According to r2SCAN meta-GGA, fcc La (Fm-3m) (remark: doubtful) has a DOS within ~0.2 eV of E$_F$ of 1.847 states/eV per atom.
At the DFT (PBE) level, HfSTe (P63mc) (on the lattice of MoSTe) shows a DOS within ~0.2 eV of E$_F$ of 0.870 states/eV per atom.
According to DFT (PBE), Ba$_2$ZrSnSe$_6$ (P4/mmm) has a DOS within ~0.2 eV of E$_F$ of 0.473 states/eV per atom.
At the DFT (PBEsol) level, SnPbSi$_2$Ge$_4$ (Fmm2) (-4.5% biaxial strain in the (001) plane) shows a DOS within ~0.2 eV of E$_F$ of 0.090 states/eV per atom, a total energy per atom referenced to zero strain of 37.02 meV atom⁻¹ and a mean in-plane stress (negative in compression) of -5.384 GPa.
At the DFT (PBE) level, ordered Sn$_{0.25}$Si$_{0.75}$ (P3m1) (on the lattice of GeSi3) shows a DOS within ~0.2 eV of E$_F$ of 0.114 states/eV per atom.
At the DFT (PBEsol) level, LuNi$_2$B$_2$C (I4/mmm) (+2.4% biaxial strain in the (110) plane) shows a DOS within ~0.2 eV of E$_F$ of 0.488 states/eV per atom, a total energy per atom referenced to zero strain of 15.35 meV atom⁻¹ and a mean in-plane stress (negative in compression) of 9.905 GPa.
At the LAK level, TiN (Fm-3m) (on the lattice of ScN) shows a DOS within ~0.2 eV of E$_F$ of 0.557 states/eV per atom and a Fermi-surface average of v$_F$ of 5.716 10⁵ m/s.
According to DFT (PBEsol), HfTiCN (P4/mmm) has a DOS within ~0.2 eV of E$_F$ of 0.282 states/eV per atom, a Fermi-surface average of v$_F$ of 6.899 10⁵ m/s, a shear modulus (VRH average) of 202.5 GPa, a Hill Young's modulus E$_H$ of 488.3 GPa, a second-order elastic constant C$_{11}$ of 558.8 GPa and a second-order elastic constant C$_{12}$ of 188.4 GPa.
At the r2SCAN meta-GGA level, SnGeSi (P3m1) (+2.4% uniaxial strain along [0001], other dimensions held) shows a DOS within ~0.2 eV of E$_F$ of 0.022 states/eV per atom, a total energy per atom referenced to zero strain of 6.127 meV atom⁻¹ and a tension-positive uniaxial stress of 3.227 GPa.
At the DFT-LDA level, Co$_2$NiSi$_6$ (P-3m1) (at 4 GPa) shows a DOS within ~0.2 eV of E$_F$ of 0.213 states/eV per atom.
According to DFT (PBEsol), MnPtPdNi (Pmmm) (+3.6% shear strain between [001] and [100]) has a DOS within ~0.2 eV of E$_F$ of 0.959 states/eV per atom, a Fermi-surface average of v$_F$ of 3.146 10⁵ m/s, a degree of spin polarisation around E$_F$ of 7.92 %, a largest atomic spin magnetic moment of 3.489 μ_B, a total energy per atom referenced to zero strain of 6.467 meV atom⁻¹ and a σ$_{shear}$ of 4.343 GPa.
At the DFT (PBEsol) level, LaScSi (I4/mmm) shows a DOS within ~0.2 eV of E$_F$ of 1.239 states/eV per atom.